{"formula": "C2HfSi", "sg": "P3m1", "xc": "DFT-r2SCAN", "density [g/cm³]": 7.361, "mean distance to the nearest neighbour [Å]": 1.889, "lattice constant a [Å]": 3.226, "lattice constant c [Å]": 17.32, "mean distance from the Hf site to its first shell of neighbours [Å]": 2.337}
{"formula": "N8Sc3V3", "sg": "P-6", "xc": "DFT-PBE", "density [g/cm³]": 3.235, "mean distance to the nearest neighbour [Å]": 1.831, "lattice constant a [Å]": 8.462, "lattice constant c [Å]": 3.309, "mean distance from the Sc site to its 4 nearest neighbours [Å]": 2.069}
{"formula": "A15 GaNb3", "case": "uniaxially strained by -3% along [001]", "xc": "DFT-PBE", "density [g/cm³]": 8.441, "mean distance to the nearest neighbour [Å]": 2.613, "shortest distance from Ga to its first shell of neighbours [Å]": 2.845, "longest distance from Ga to its first shell of neighbours [Å]": 2.907, "mean transverse strain [%]": 0.957}
{"formula": "Fe2GaAl", "sg": "P4/mmm", "xc": "DFT-PBE", "density [g/cm³]": 7.211, "mean distance to the nearest neighbour [Å]": 2.496, "lattice constant a [Å]": 2.889, "lattice constant c [Å]": 5.749, "mean distance from the Fe site to its 12 nearest neighbours [Å]": 2.626}